| compound | space group | theory | result |
|---|---|---|---|
| orthorhombic CdCuCsF₆ | Imma | r²SCAN | average Bader volume of Cs 37.2 Å³; average Bader volume of Cu 6.9 Å³; average Bader volume of Cd 14.4 Å³; average Bader volume of F 14.7 Å³ |
| triclinic Ga | P1̄ | r²SCAN | average Bader volume of Ga 18.2 Å³ |
| tetragonal In₂MgLa₂ | P4/mbm | r²SCAN | average Bader volume of La 27.8 Å³; average Bader volume of Mg 16.2 Å³; average Bader volume of In 41.3 Å³ |
| tetragonal ZnAg₂Sc₃ | P4/mmm | r²SCAN | average Bader volume of Sc 12.2 Å³; average Bader volume of Ag 27.6 Å³; average Bader volume of Zn 24.9 Å³ |